First-principles data

Cd$_{6}$STe$_{5}$ (C222, #21), neutral Cd vacancy defect (next to 4 Te), 24-atom cell by r2SCAN (remark: doubtful: the moment doesn't fit the electron count, so bands are partly filled on this k-mesh) => net spin moment of the cell 1.222 μB, largest spin moment on one atom 0.156 μB